rev-vdW-DF2 predicts that the band of the C-C stretch of CH3 bonded to C (mixed with the skeletal bend at C bonded to three C and Hf; 2 modes per cell) at the reacting site after the step O-H* + Hf(MeCp)2Me(OMe) → O-Hf(MeCp)2Me* + MeOH on α-cristobalite SiO2(101) with a single-silanol density of 4.9 nm⁻² (simulation cell of 1.6 nm²) (remark: such values missed their lab check in r2SCAN+rVV10; the product may have lower forms) has a harmonic wavenumber (intensity-weighted mean) of 627 cm-1.